Calculated properties

At the r²SCAN level, GeSi7 (space group Pmm2) shows a v_t (polycrystal) of 4.977 km/s and a Debye temperature Θ_D from the average sound velocity of 599.3 K.
According to rVV10, monoclinic Ba1 Br2 Cl2 In2 (space group C2/m, no. 12) has a v_t (polycrystal) of 1.089 km/s and a Debye temperature Θ_D from the average sound velocity of 110.4 K.
At the PET-MAD-S 1.6+D3(BJ) (machine-learned potential) level, monoclinic ordered Cu2ZnSnSe0.5S3.5 (space group Pm, no. 6) shows a v_t (polycrystal) of 2.407 km/s and a Debye temperature Θ_D from the average sound velocity of 296.6 K.
At the PBEsol level, rhombohedral Bi2 O6 Sr1 Zr1 (space group R3, no. 146) (remark: doubtful: two programs disagree under PBEsol) shows a v_t (polycrystal) of 1.600 km/s and a Debye temperature Θ_D from the average sound velocity of 216.1 K.